First-principles data

Calculations on a Ni atom occupying a Si lattice site in Cu₂ZnSiTe₃S (Cm, no. 8) with r2SCAN, against HSE06's band edges yield a defect's donor level, below the conduction-band bottom of 1.05 eV, a defect's acceptor level, above the valence-band top of 0.46 eV, a defect's deepest level, from the nearer band edge of 0.46 eV, a peak of the defect's emission of 0.59 eV and a defect's classical barrier to capture of 1.70 eV.
With r2SCAN, against HSE06's band edges, we obtain for interstitial Na in triclinic La₂W₂O₉ a defect's donor level, below the conduction-band bottom of 0.80 eV and a defect's deepest level, from the nearer band edge of 0.80 eV.
Calculations on a C atom occupying a N lattice site in MgTiN₂ (R3̄m, no. 166) with r2SCAN, against HSE06's band edges yield a defect's donor level, below the conduction-band bottom of 1.06 eV, a defect's deepest level, from the nearer band edge of 0.23 eV and a C's acceptor level above the valence-band top of 0.23 eV.
Calculations on Pd on Sc's site in Sc2S3 (Fddd) with r2SCAN, against HSE06's band edges yield a defect's donor level, below the conduction-band bottom of 1.09 eV, a defect's acceptor level, above the valence-band top of 1.41 eV and a defect's deepest level, from the nearer band edge of 0.90 eV.
With r2SCAN, against HSE06's band edges, we obtain for interstitial Ni in kesterite Cu₂BeSnSe₄ a defect's donor level, below the conduction-band bottom of 0.61 eV and a defect's deepest level, from the nearer band edge of 0.59 eV.
Calculations on Mn on Ti's site in tetragonal BaTiO3 (P4mm) with r2SCAN, against HSE06's band edges yield a defect's donor level, below the conduction-band bottom of 2.73 eV and a defect's deepest level, from the nearer band edge of 1.12 eV.
Calculations on interstitial N in As2Te2Se (R-3m) with r2SCAN+rVV10, against HSE06's band edges (remark: relaxed again to a volume 8% larger than its try's) yield a defect's donor level, below the conduction-band bottom of 0.79 eV, a defect's acceptor level, above the valence-band top of 0.03 eV and a defect's deepest level, from the nearer band edge of 0.03 eV.
With r2SCAN+rVV10, against HSE06's band edges, we obtain for interstitial Fe in monoclinic GeP (C2/m) a defect's donor level, below the conduction-band bottom of 0.33 eV, a defect's acceptor level, above the valence-band top of 1.03 eV and a defect's deepest level, from the nearer band edge of 0.33 eV.
With r2SCAN+rVV10, against HSE06's band edges, we obtain for a Mn atom occupying a vanadium lattice site in β-V₂O₅ a defect's donor level, below the conduction-band bottom of 1.70 eV, a defect's deepest level, from the nearer band edge of 1.19 eV, a peak of the defect's emission of 1.20 eV and a defect's classical barrier to capture of 0.72 eV.
Calculations on a Rh atom occupying a vanadium lattice site in beta-AgVO₃ (Cm, no. 8) with r2SCAN, against HSE06's band edges yield a defect's donor level, below the conduction-band bottom of 1.77 eV, a defect's acceptor level, above the valence-band top of 1.64 eV and a defect's deepest level, from the nearer band edge of 1.21 eV.
With r2SCAN, against HSE06's band edges, we obtain for a substitutional Ni atom in gamma-orthorhombic B a defect's donor level, below the conduction-band bottom of 1.04 eV and a defect's deepest level, from the nearer band edge of 1.04 eV.
With r2SCAN+rVV10, against HSE06's band edges, we obtain for an In atom occupying a Mg lattice site in ordered MgTe₀.₅Se₀.₅ (R3m, no. 160) a defect's donor level, below the conduction-band bottom of 0.74 eV and a defect's deepest level, from the nearer band edge of 0.74 eV.
With r2SCAN+rVV10, against HSE06's band edges, we obtain for interstitial Pd in PdSiSe₃ (C2/m, no. 12) a defect's donor level, below the conduction-band bottom of 1.04 eV and a defect's deepest level, from the nearer band edge of 0.80 eV.
With a hydrogen-like model (on r2SCAN's band mass), we obtain for interstitial Li in In3GaO6 (R-3) (remark: a hydrogen-like estimate) a defect's donor level, below the conduction-band bottom of 0.02 eV and a defect's deepest level, from the nearer band edge of 0.02 eV.
With a hydrogen-like model (on r2SCAN+rVV10's band mass), we obtain for interstitial Na in Bi4SeS5 (C2/m) (remark: a hydrogen-like estimate) a defect's donor level, below the conduction-band bottom of 0.00 eV and a defect's deepest level, from the nearer band edge of 0.00 eV.
With r2SCAN, against HSE06's band edges, we obtain for interstitial Na in Ba₄Ti₃O₁₀ (Fmm2, no. 42) (remark: with a trapped carrier that spread in a larger cell) a defect's donor level, below the conduction-band bottom of 0.38 eV and a defect's deepest level, from the nearer band edge of 0.38 eV.
Calculations on Sb on O's site in Cu2O (Pn-3m) with r2SCAN, against HSE06's band edges yield a defect's donor level, below the conduction-band bottom of 1.10 eV, a defect's acceptor level, above the valence-band top of 1.60 eV and a defect's deepest level, from the nearer band edge of 0.93 eV.
With r2SCAN, against HSE06's band edges, we obtain for interstitial C in orthorhombic ZnGeN2 (Pna21) a defect's donor level, below the conduction-band bottom of 1.36 eV and a defect's deepest level, from the nearer band edge of 1.36 eV.
Calculations on interstitial Na in triclinic CaSi₂O₅ with r2SCAN, against HSE06's band edges yield a defect's donor level, below the conduction-band bottom of 1.54 eV and a defect's deepest level, from the nearer band edge of 1.54 eV.
Calculations on Sb on Se's site in Mg4Se3S (R3m) with r2SCAN+rVV10, against HSE06's band edges yield a defect's donor level, below the conduction-band bottom of 2.83 eV, a defect's acceptor level, above the valence-band top of 2.03 eV, a peak of the defect's emission of 1.46 eV and a defect's classical barrier to capture of 0.95 eV.
Calculations on interstitial Mg in Be2SnSiP4 (I-4) with a hydrogen-like model (on r2SCAN's band mass) (remark: a hydrogen-like estimate) yield a defect's donor level, below the conduction-band bottom of 0.04 eV and a defect's deepest level, from the nearer band edge of 0.16 eV.
With r2SCAN, against HSE06's band edges, we obtain for interstitial P in CdTe a defect's donor level, below the conduction-band bottom of 0.97 eV, a defect's acceptor level, above the valence-band top of 1.13 eV and a defect's deepest level, from the nearer band edge of 0.55 eV.
Calculations on a Sb atom occupying a S lattice site in B3 BeS with r2SCAN, against HSE06's band edges yield a defect's donor level, below the conduction-band bottom of 2.72 eV, a defect's acceptor level, above the valence-band top of 2.28 eV and a defect's deepest level, from the nearer band edge of 1.81 eV.
With a hydrogen-like model (on r2SCAN's band mass), we obtain for a Bi atom occupying a Pb lattice site in PbCu₂O₂ (C2/c, no. 15) (remark: a hydrogen-like estimate) a defect's donor level, below the conduction-band bottom of 0.02 eV and a defect's deepest level, from the nearer band edge of 0.02 eV.